Calculated properties

BaTiS₄ [No. 15] by DFT (PBEsol) (remark: doubtful) => conduction-band effective mass 2.35 m_0
In3Y4BN8 [P3m1], at 5 GPa by r2SCAN meta-GGA => conduction-band effective mass 0.14 m_0
Cd₃AsCl₃ [No. 6] by r2SCAN meta-GGA => conduction-band effective mass 0.21 m_0
demicheleite-(I) (BiSI) [Pnma] by PBEsol+D3(BJ) => conduction-band effective mass 0.30 m_0